Calculated properties

Zn2I5Cl [C2] | r2SCANh | cell volume per atom 40.4 Å³/atom
orthorhombic BaIn4Se7 [No. 31] | HSE06 | computed min. direct gap 2.12 eV
rhombohedral K2Ag3S2I [No. 166] | the Bethe-Salpeter equation (on r2SCAN's bands) | Bethe-Salpeter binding energy Eb of the first singlet exciton 0.415 eV | energy separation from S1 to the first bright excitonic state 0.000 meV | E(first non-dark singlet) − E(S1) 0.000 meV | first bright exciton's total oscillator strength 1.79 per nm³ | polarization-maximized oscillator strength of the lowest bright excitonic transition 2.7 per nm³
hexagonal Ta2S [No. 194] | optB86b-vdW | density 13.30 g/cc | decomposition energy ΔEd (compound minus competing phases) 66 meV per atom | total DOS at the Fermi energy 0.64 per eV per atom
monoclinic Mn3ClF5 [No. 8] | r2SCANh | computed min. direct gap 4.03 eV | density 3.80 g/cc | decomposition energy ΔEd (compound minus competing phases) 36 meV per atom
1T-platinum disulfide [No. 164] | TASK | computed TASK band gap indirectness (E_dir − Eg) 0.24 eV
tetragonal thorium dinitride [No. 139] | r2SCAN | magnetization M 0.00 μ_B/atom
cubic BiIn4Te3 [No. 221] | r2SCAN+rVV10 | magnetization M 0.00 μ_B/atom
tetragonal ZrCu [No. 129] | r2SCAN | magnetization M 0.00 μ_B/atom
MnP-type cobalt arsenide | r2SCAN | maximum local magnetic moment 0.38 μ_B | μ_0M_s 0.15 T | magnitude of the spin polarisation P at the Fermi energy 48 % | magnetic energy difference ΔE = E_other − EFM (lowest-energy other order) 11 meV per magnetic atom
tetragonal neodymium oxybromide [No. 129] | HSE06 (remark: 4f levels left out) | computed energy band gap 5.62 eV
orthorhombic SnGe2O6 [No. 60] | r2SCAN | density 6.66 g/cc | decomposition energy ΔEd (compound minus competing phases) 38 meV per atom | crystal binding energy relative to isolated atoms 4.92 eV atom⁻¹